Formula; Case; Theory; Result
β-Si3N4(0001) with 6.0 F and 6.0 NH per nm²; recoil ejection of SiF from the surface, 21.86 eV center-of-mass recoil of SiF along the outward normal, with its Si atom 1.28 Å below the highest atom and 3 Si-N bonds to the substrate, cell area 1.50 nm², T = 0 K, one trajectory; r²SCAN molecular dynamics; "SiF center-of-mass kinetic energy along the surface normal at 5.73 fs 19.37 eV; SiF center-of-mass kinetic energy along the surface normal at 11.63 fs 14.99 eV; SiF center-of-mass kinetic energy along the surface normal at 19.05 fs 10.27 eV; SiF center-of-mass kinetic energy along the surface normal at 27.44 fs 6.91 eV; SiF center-of-mass kinetic energy along the surface normal at 37.19 fs 4.33 eV; SiF center-of-mass kinetic energy along the surface normal at 52.19 fs 1.95 eV"
Si(111), with one H on each top Si atom, then modified (H replaced by F: 5.2 per nm²); recoil ejection of SiF from the surface, kick along the outward normal to the group SiF as a whole, which has 3 Si-Si bonds to the surface and whose Si lies 1.62 Å below the highest atom, 1.15 nm² cell at 0 K, one trajectory after a recoil of 7.459 eV; r²SCAN molecular dynamics; SiF center-of-mass kinetic energy along the surface normal at 146.8 fs 0.30 eV